gaseous Pt(acac)2, acac: acetylacetonate | ωB97M-V//PBE0-D3(BJ) | ground-state spin multiplicity 1
clean GaAs(110) with adsorbed MoO2Cl2, coverage 0.74 per nm², intact | r²SCAN+rVV10 | shortest bond from adsorbate Mo to surface As 2.74 Å | shortest bond from adsorbate O to surface Ga 2.14 Å | largest change in Mo-Cl bond length on adsorption 0.096 Å | largest change in Mo-O bond length on adsorption 0.056 Å
non-crystalline Al2O3 with 7.2 surface OH groups per square nanometer, reaction CoCp(CO)2 → Co(C5H5)(CO)* + CO (CoCp(CO)2 = dicarbonyl(cyclopentadienyl)cobalt), 1.11 nm² cell | rev-vdW-DF2//r²SCAN+rVV10 (remark: r2SCAN+rVV10 missed its lab check on barriers; one patch of a glass that a learned potential made; the slab has a lower form) | transition-state energy (relative to the separated reactants) 0.89 eV
clean (110) facet of W, reaction Hf(MeCp)2Me(OMe) → Hf(MeCp)2(OMe)* + Me* (Hf(MeCp)2Me(OMe) = methoxo(methyl)bis(methylcyclopentadienyl)hafnium) at a full inhibitor layer of butylphosphonic acid (bound by BuPO3H2 → PC4H10O3* + ½ H2; 5.4 per nm²), 1.48 nm² cell, gas at 10 Pa | transition-state theory on r²SCAN+rVV10 (remark: not checked against measurements; a surface atom is drawn up, over an unknown barrier; from a constrained structure, not a true saddle; its electronic state is in doubt; the inhibitors move aside, over an unknown barrier; with estimated vibrations) | log10 of the prefactor of the reaction from the adsorbed state in s⁻¹ (250 °C) 9.7 | log10 of the rate constant of the reaction from the adsorbed state in s⁻¹ (250 °C) -104.2
gallium- and molybdenum-doped TiO2 anatase (2 Ga and 1 Mo in place of titanium in 16 formula units), lowest arrangement found, stress-free, space group P-4m2 | r²SCAN+rVV10 (remark: not checked against measurements) | share of O in the valence band edge 0.97 | share of Ti in the conduction band edge 0.97
amorphous HfO2 with 6.7 OH per nm², reaction O-H* + MoCl5 → O-MoCl4* + HCl at a full inhibitor layer of ethanol (bound by EtOH + OH* → C2H5O* + H2O; 5.9 per nm²), 1.19 nm² cell | rev-vdW-DF2//r²SCAN+rVV10 (remark: not checked against measurements; one patch of a glass that a learned potential made) | reaction energy (from the separated reactants to the separated products) -0.19 eV
cubic Rh (Fm-3m), substitutional W on the Rh site at the (111) intrinsic stacking fault | DFT (r2SCAN) (remark: this method missed its lab check) | change in the fault energy per 1% of sites (estimated for a dilute random solution) -14.8 mJ/m²
amorphous In-Ga oxide (In:Ga = 3:1), O atom (bonded to 2 In and 1 Ga; to 3 In and 1 Ga without the defect; 2.84 Å from the defect) at an O vacancy holding one H (charge -1; as H on metal; the missing O was bonded to 2 In and 1 Ga; nearest metals In at 2.0 Å, In at 2.0 Å, In at 3.4 Å, In at 3.4 Å and In at 3.5 Å) | DFT (r2SCAN) (remark: not checked against measurements; a learned potential made the glass; metals trap two of the electrons, and in HSE06 such forms are almost never as stable as charge +1; without the cell's charged background, about 0.2 eV higher per unit of positive charge; with the core hole its sign may differ) | initial-state O 1s binding-energy shift (relative to its element's mean in the defect-free film) -0.18 eV | initial-state O 1s binding-energy shift (relative to the same atom without the defect) -0.14 eV
bare Cu(111), full inhibitor layer of p-toluidine (bound by toluidine → C7H8N* + ½ H2), 1.48 nm² cell, 4.0 molecules per nm² | rev-vdW-DF2//r²SCAN+rVV10 (remark: r2SCAN+rVV10 missed its lab check on layers' densities and losses) | mean reaction energy per molecule -0.25 eV | reaction energy of putting back the most weakly held molecule -0.46 eV
amorphous Ga-Zn mixed oxide with a molar Ga-to-Zn ratio of 1:2, Ga atom (bonded to 4 O; 2.81 Å from the defect) at interstitial H (charge -1; as H on metal; nearest metals Zn at 1.7 Å, Zn at 1.7 Å, Zn at 2.8 Å, Ga at 2.8 Å and Zn at 3.1 Å) | DFT (r2SCAN) (remark: such values missed their lab check; a learned potential made the glass; usually not the lowest form at this charge) | quadrupole coupling C_Q of ⁷¹Ga 29.8 MHz | field-gradient asymmetry η 0.81
the aqueous equilibrium [YF(H2O)7]²⁺ + F⁻ ⇌ [YF2(H2O)6]⁺ + H2O | PBE0-D3(BJ)/SMD//B3LYP-D4 with 12 explicit outer waters (remark: the same calculation in ωB97M-V/SMD missed its lab check; the method's mean absolute error on like measurements is 2.2 log units) | log10 of the binding constant at 25 °C 2.5
H at the coincidence-site interface joining Mo(110) to TiN(001), most stable site, one solute atom per 0.84 nm², matched at 12:10 surface cells, rotated by 26.2°, TiN strained by -1.9% and -4.1% | DFT (r2SCAN) (remark: an idealized interface, with no sites tried inside the TiN) | shortest H-Ti distance from the solute 1.96 Å | shortest H-Mo distance from the solute 1.99 Å | Bader charge of the H solute -0.52 e | Voronoi volume of the H solute 10.7 Å³
bare Co(0001), butanal adsorbed, 0.84 nm² cell | rev-vdW-DF2//r²SCAN+rVV10 (remark: this method missed its lab check on desorption) | molecular adsorption energy (negative if bound) -1.03 eV
diamond cubic Si (Fd-3m), vacancy of Si next to interstitial Li, net spin 3 μB at charge 0 and 2 μB at charge -1 | r²SCAN + one-dimensional multiphonon theory with HSE06 coupling (remark: the spin is unsure; from an extrapolated curve; such values missed their lab check badly, and real capture can be far faster) | direct multiphonon capture cross-section at 300 K (electron capture at charge 0) 8.1e-19 cm²
amorphous phase of In-Ga-Zn-O with 1:3:6 cation stoichiometry, Zn atom (bonded to 4 O at 1.92 to 2.15 Å), defect-free, quenched sample 4 | HSE06 on r²SCAN geometries (remark: such values missed their lab check; a learned potential made the glass) | quadrupole coupling C_Q of ⁶⁷Zn 25.5 MHz
orthorhombic Re3B (Cmcm) | LAK (remark: not checked against measurements; the lattice has imaginary phonons at 295 K in one or more functionals) | ballistic conductance per area (across the (111) plane) 0.904 ×10¹⁵ S/m² | ballistic conductance per area (mean over all planes) 0.797 ×10¹⁵ S/m²
MoOBr* dissociation to MoBr* + O* over O-precovered (12.1 nm⁻²), Si-terminated tetragonal MoSi2(112), 1.24 nm² cell | optB88-vdW//rev-vdW-DF2 (remark: the same calculation in rev-vdW-DF2 missed its lab check on clean surfaces' barriers; the surface itself rearranges; the layer rearranges into a higher form than its reference, and a lower one may exist; the layer has a lower arrangement that the search missed; the barrier may be too high, as the path starts above the reactants' lowest state; may include a further rebuilding of the surface) | activation barrier from the adsorbed reactant 2.50 eV
an isolated pair of neutral Zn and Cs atoms, lowest electronic state found, head-on collision, by centre-of-mass energy | scalar-relativistic Hartree-Fock (remark: not checked against measurements) | distance of closest approach (at 1 eV) 2.959 Å | distance of closest approach (at 3 eV) 2.405 Å | distance of closest approach (at 10 eV) 1.861 Å | distance of closest approach (at 30 eV) 1.479 Å | distance of closest approach (at 100 eV) 1.143 Å | distance of closest approach (at 300 eV) 0.893 Å
cubic IrAl (Pm-3m), N_{i} | PBEsol + defect scattering theory (remark: not checked against measurements; may not be converged with the cell's size; spin-orbit coupling would change it) | residual resistivity in the dilute limit 41.1 μΩ cm per at.%
Al(N(CH3)2)(CH3)2 surface species on γ-TiAl(110) cut so that Al forms the outermost layer | detailed balance with unit sticking on r²SCAN+rVV10//rev-vdW-DF2 (remark: the same calculation in rev-vdW-DF2 missed its lab check on binding energies; some starts fell apart, so it may be short-lived; the slab's lower magnetic state isn't used) | log10 of the desorption rate constant in s⁻¹ (200 °C) -0.8 | log10 of the desorption rate constant in s⁻¹ (300 °C) 2.7 | log10 of the desorption rate constant in s⁻¹ (400 °C) 5.1
β-Si3N4(0001) with 6.0 × 10^14 cm⁻² OH and 6.0 × 10^14 cm⁻² NH, etch step (*N)2(*NH)SiF + HF(g) + H2O(g) → (*N)(*NH)SiF2 + *NH + H2O(g) (HF breaking the Si-N back bond (to *N), with H2O as the proton's relay), 1.50 nm² cell | RPBE//r²SCAN+rVV10 (remark: r2SCAN+rVV10 missed its lab check on barriers; the surface is metastable, as it has a lower form) | activation barrier (from the adsorbed state) 1.56 eV | transition-state energy (relative to the separated reactants) 1.02 eV | reverse barrier (from the adsorbed products) 0.50 eV
the aqueous cleavage of the Si-O bond of SiF3-OGe(OH)3 (a cluster model of SiGe's oxide) by HF, 3 further explicit waters, etchant at 1 mol/L, associative path | ωB97M-V/SMD//B3LYP-D4 (remark: this method missed its lab check) | Gibbs energy of the third intermediate relative to the separated reactants (adduct, 25 °C) -4.8 kJ/mol | Gibbs energy of the fourth intermediate relative to the separated reactants (adduct, 25 °C) 14.8 kJ/mol | Gibbs energy of the fifth transition state relative to the separated reactants (Si-O breaks, 25 °C) 20.0 kJ/mol | Gibbs energy of the product complex relative to the separated reactants (25 °C) 2.0 kJ/mol
amorphous SiO2 with 4.1 OH per nm², reaction [C2H3O2]* + Ru(acac)3 → acac* + [C2H3O2]Ru(acac)2 (Ru(acac)3 = tris(acetylacetonato)ruthenium) at a full inhibitor layer of acetic acid (bound by AcOH + OH* → C2H3O2* + H2O; 3.4 per nm²), 1.45 nm² cell | HSE06-D3(BJ)//r²SCAN+rVV10 (remark: not checked against measurements; one patch of a glass that a learned potential made; the slab has a lower form) | reaction energy (from the separated reactants to the adsorbed products) 0.95 eV | reaction energy (from the separated reactants to the separated products) 0.62 eV
H atom elimination from WHF upon gas-phase electron capture to leave the WF⁻ anion | PBE0-D3(BJ)//ωB97X-D3(BJ) (remark: not checked against measurements) | thermochemical threshold energy at 0 K 1.95 eV